gas-phase proton-transfer reaction IrF₆ + PH₃ → Ir(PH₂)F₅ + HF by ωB97X-D3(BJ) (remark: spin-contaminated; a ground state's spin is unsure; a species has a lower, rearranged form) → 298 K reaction entropy at 1 bar 27.7 J/(mol K), ZPE correction to ΔH_rxn -2.1 kJ mol⁻¹
alpha-quartz GeO2 [P3121], Y on Ge's site next to Y on Ge's site, charge -1, spin 1/2, about C1 symmetry, nucleus: Y with 7 O at 2.09 to 3.01 Å, part of the defect, 4.74 Å from the atom with the most spin by HSE06 (remark: this charge is never the stable one; the isotropic part lacks core polarization) → A_iso(⁸⁹Y) -1.61 MHz, Y-89 axial HFCC b (A∥ = a_iso + 2b) -0.41 MHz
near-interfacial O_i defect in an a-HfO₂/a-Al₂O₃ stack, 0.1 Å into the amorphous Al2O3 from interface 2, bonded to 1 Al + 2 Hf + 1 O at charge 0, bonded to 1 Al + 2 Hf at charge -2 by TASK (remark: one site in one model; a metastable level in HSE06; not converged with the cell's size; the same calculation in HSE06 missed its lab check) → trap energy ET − EV for the 0/-1 transition, with respect to the a-HfO₂ valence band 1.09 eV, trap energy ET − EV for the -1/-2 transition, with respect to the a-HfO₂ valence band 0.73 eV
clean InP(110), reaction Mg (adatom) + In (top layer) → Mg (top layer) + In (adatom) (incorporation of an adatom), 1.47 nm² cell by rev-vdW-DF2//r2SCAN+rVV10 (remark: not checked against measurements) → incorporation energy (negative if favorable) -0.70 eV
a-InGaZnO₄ with 6.9 surface OH sites per nm², band of the antisymmetric C-H stretch of CH3 bonded to Al (2 modes per cell) at the reacting site after the step O-H* + O-AlMe2* → (O)2AlMe* + CH4 (earlier: AlMe3 monomer binds at O-H and loses Me as CH4), 1.2 nm² cell by rev-vdW-DF2 (remark: one small patch, and a learned potential made the glass; the product may have lower forms) → average length of the stretching bonds 1.103 Å
Ti(C₆H₆)₂ coadsorbed with a pre-existing N(CH₃)₂ adlayer (3.9 per nm²) on Si-terminated C54-TiSi₂(111), 1.82 nm² cell by RPBE//rev-vdW-DF2 (remark: the same calculation in rev-vdW-DF2 missed its lab check on clean surfaces) → adsorption energy E_ads (negative = bound) 0.34 eV
interstitial N near the interface of amorphous HfO2 on amorphous In3GaZn2O8, 0.6 Å into the amorphous In3GaZn2O8 from interface 2, bonded to 2 O at charge +3, bonded to 2 Hf + 1 In + 1 O at charge -1, Fermi level at the VBM of amorphous In3GaZn2O8, against N2 molecules by HISS (remark: one site in one model; includes a wider rearrangement of the stack; not checked against measurements) → defect formation energy in charge state 0 3.65 eV, defect formation energy in charge state -1 6.82 eV
a-InGaZnO (In:Ga:Zn = 10:1:1), In atom (with a share of the trapped electrons; neighbours O at 2.11, 2.14, 2.26 and 2.27 Å; nearest metal In at 3.11 Å; 1.75 Å from the defect) at an O vacancy with one H 3.1 Å away (charge -1; as H on metal; the missing O was bonded to 4 In; the metals nearest to the vacant site are In at 1.7 Å, In at 1.9 Å, In at 2.2 Å, In at 3.1 Å and In at 3.7 Å) by LAK ΔSCF on r2SCAN geometries (remark: not checked against measurements; a learned potential made the glass; it may ionize in a larger cell; metals trap two of the electrons, and in HSE06 such forms are almost never as stable as charge +1; without the cell's charged background, about 0.2 eV higher per unit of positive charge) → indium 3d core-level binding energy minus its mean value in the film without defects -0.68 eV